## orthorhombic PNO (space group I212121), under biaxial strain of -2% in the (010) plane
DFT (PBEsol) results
strain-induced change in total energy: 5.948 meV/atom
average in-plane stress (tensile positive): -3.690 GPa

## stannite Ag2CdSnSe4
vdW-DF2 results
calculated band gap: 0.00 eV